Computed values

In1 Rh2 Si1 (No. 123) was studied in r²SCAN, where its spectral reflectance R(λ) at 450 nm equals 46 %, its spectral reflectance R(λ) at 550 nm equals 49 %, its spectral reflectance R(λ) at 633 nm equals 46 % and its spectral reflectance R(λ) at 650 nm equals 46 %.